Calculated properties

According to HSE06, tetragonal AgNdO2 [I41/amd] has a net spin moment of 0.75 μB per atom. According to PET-OMAD-S (machine-learned potential), tetragonal O6ReW [P4/mmm] has a volume of 13.5 Å^3/atom. According to r2SCAN, tetragonal In4PbTe3 [I4/mcm] has a computed energy band gap of 0.00 eV. According to PBEsol, rhombohedral Al2AsP [R3m] (on the lattice of Ga2PAs) has an incompressibility of 84 GPa. At the PBEsol level, tetragonal LaO4Ta [P-4m2] shows an electron band mass of 0.81 m_e. At the SevenNet-0 (machine-learned potential) level, LaTiO2S [P4/mmm] shows a formation energy of -2.59 eV per atom. According to PBEsol, Si6Ge3CSn2 [P1] (+3% biaxial strain in the (010) plane) has a strain energy per atom of 18.13 meV per atom and an average in-plane stress (tensile positive) of 4.494 GPa. According to GFN1-xTB (tight binding), monoclinic Co2GeNi2Si3 [Pm] (remark: without LO-TO splitting) has a maximum zone-center phonon frequency (no LO-TO splitting) of 382 cm⁻¹. According to PBEsol+D3(BJ)+U, hexagonal Laves phase CaMg2 has a D(E) averaged from about 0.4 eV below to about 0.4 eV above E_F of 0.678 states/eV per atom. At the GW (G₀W₀@LDA) level, tetragonal perovskite O3PbTi (-0.75% uniaxial strain along [110]) shows a computed energy band gap of 3.56 eV. At the PET-OMat-S (machine-learned potential) level, rutile F2Mn shows a lowest zone-centre optic mode frequency (negative when imaginary) of 31.11 cm⁻¹. According to PBEsol, monoclinic MnNi2Zr [Pm] (on the lattice of ZrTiNi2) has a net spin moment of 0.94 μB per atom.